Calculations on PrRuC₂ (Amm2) with r²SCAN yield a crystallographic density D_x of 7.44 g cm⁻³, an energy relative to the most stable decomposition products of 68 meV/atom and a density of states at the Fermi level of 0.41 per eV per atom. Calculations on AlHf₄N₃ (P6₃/mmc) with r²SCAN yield a crystallographic density D_x of 11.94 g cm⁻³, an energy relative to the most stable decomposition products of 21 meV/atom, an E_coh per atom of 6.97 eV atom⁻¹ and a density of states at the Fermi level of 0.23 per eV per atom. Calculations on LaAcO₂F₂ (P4̄m2) with r²SCAN yield a crystallographic density D_x of 7.23 g cm⁻³, an energy relative to the most stable decomposition products of 51 meV/atom and an E_coh per atom of 6.58 eV atom⁻¹. With r²SCAN, we obtain for β-Na₂S₂ (P6₃/mmc) a crystallographic density D_x of 2.08 g cm⁻³, an energy relative to the most stable decomposition products of -15 meV/atom and an E_coh per atom of 3.02 eV atom⁻¹. In the lab, it shows a density of 2.05 g/cm³ (β, Li2O2 type). Calculations on NaMg(SO₄)F (C2/c) with r²SCAN yield a crystallographic density D_x of 2.95 g cm⁻³, an energy relative to the most stable decomposition products of -13 meV/atom and an E_coh per atom of 4.64 eV atom⁻¹. Calculations on MoAs (P-6m2) with r²SCAN+rVV10 yield a crystallographic density D_x of 8.86 g cm⁻³, an energy relative to the most stable decomposition products of 28 meV/atom, an E_coh per atom of 4.83 eV atom⁻¹ and a density of states at the Fermi level of 0.41 per eV per atom. With r²SCAN, we obtain for LiBa₂Mg₂N₃ (P6₃/mmc) a crystallographic density D_x of 4.79 g cm⁻³, an energy relative to the most stable decomposition products of 147 meV/atom and an E_coh per atom of 3.52 eV atom⁻¹. Calculations on beta-Na₃PS₄ with r²SCAN+rVV10 yield a crystallographic density D_x of 2.29 g cm⁻³, an energy relative to the most stable decomposition products of 6 meV/atom and an E_coh per atom of 3.46 eV atom⁻¹. When it is measured, the density is 2.2 g/cm³ (cubic, approximate value). Calculations on Pd₃BeH (P4/mmm) with r²SCAN yield a crystallographic density D_x of 10.01 g cm⁻³, an energy relative to the most stable decomposition products of 5 meV/atom, an E_coh per atom of 4.02 eV atom⁻¹ and a density of states at the Fermi level of 0.23 per eV per atom. Calculations on Li3MgZn2Sb3 (Imm2) with rev-vdW-DF2 yield a crystallographic density D_x of 4.45 g cm⁻³ and an energy relative to the most stable decomposition products of 17 meV/atom. Calculations on NaPd3H2 (Cmmm) with r²SCAN yield a crystallographic density D_x of 8.36 g cm⁻³, an energy relative to the most stable decomposition products of 4 meV/atom, an E_coh per atom of 3.20 eV atom⁻¹ and a density of states at the Fermi level of 0.24 per eV per atom. With PBEsol, we obtain for Ag₆CdZn (Fm3̄m) a crystallographic density D_x of 10.28 g cm⁻³ and a density of states at the Fermi level of 0.26 per eV per atom. With r²SCAN+rVV10, we obtain for Tl₃MoO₄(HTeO₃)·2H₂O (P1̄) a crystallographic density D_x of 5.85 g cm⁻³, an energy relative to the most stable decomposition products of 56 meV/atom and an E_coh per atom of 4.02 eV atom⁻¹. Calculations on MgCd₂TeO₆ (P2₁/c) with r²SCAN yield a crystallographic density D_x of 6.83 g cm⁻³, an energy relative to the most stable decomposition products of -4 meV/atom and an E_coh per atom of 3.98 eV atom⁻¹. With r²SCAN, we obtain for MgPt₂Al₂ (P3̄m1) a crystallographic density D_x of 9.33 g cm⁻³, an energy relative to the most stable decomposition products of 31 meV/atom and a density of states at the Fermi level of 0.31 per eV per atom. Calculations on NaBC4O8 (P4/nbm) with r²SCAN yield a crystallographic density D_x of 2.17 g cm⁻³ and an E_coh per atom of 5.80 eV atom⁻¹. With PBEsol, we obtain for ThZnPN (R3̄m) a crystallographic density D_x of 8.04 g cm⁻³. With r²SCAN, we obtain for SrGe₂O (R3m) a crystallographic density D_x of 4.84 g cm⁻³ and an E_coh per atom of 4.52 eV atom⁻¹. With r²SCAN, we obtain for CaRuB (P4/nmm) a crystallographic density D_x of 3.93 g cm⁻³, an E_coh per atom of 5.22 eV atom⁻¹ and a density of states at the Fermi level of 0.552 per eV per atom. With r²SCAN+rVV10, we obtain for BiSeI (Pnma) a crystallographic density D_x of 6.51 g cm⁻³, an energy relative to the most stable decomposition products of 13 meV/atom and an E_coh per atom of 2.71 eV atom⁻¹. As measured, it has a density of 7.16 g/cm³ (298 K, X-ray). Calculations on half-Heusler MgCuSb with HSE06 yield a crystallographic density D_x of 5.82 g cm⁻³ and an energy relative to the most stable decomposition products of -80 meV/atom. Calculations on RbHClF (Cm) with PBEsol yield a crystallographic density D_x of 2.39 g cm⁻³. Calculations on BaGaH₅ (P2₁2₁2) with r²SCAN yield a crystallographic density D_x of 3.96 g cm⁻³, an energy relative to the most stable decomposition products of 32 meV/atom and an E_coh per atom of 2.67 eV atom⁻¹. With r²SCAN+rVV10, we obtain for K₂Na(BF₄)₃ (C2) a crystallographic density D_x of 2.24 g cm⁻³, an energy relative to the most stable decomposition products of 44 meV/atom and an E_coh per atom of 5.02 eV atom⁻¹.